Simulation summary

Within HSE06@PBE, InAlPAs (Pmm2) is found to have a computed bandgap of 1.58 eV. Within RPBE, HfO₆Pb₂Zr (P4mm, tetragonal) (+1.6% equibiaxial strain in (110)) is found to have a computed bandgap of 2.33 eV. Within AM05, AuCu₅Sn₆ (P3̄m1, trigonal) (uniaxial strain ε = +1.5% along [0001]) is found to have a computed bandgap of 0.00 eV. O₄SiTi (Cmmm, orthorhombic) was studied in GW (G0W0 from PBE), where its computed bandgap equals 2.85 eV.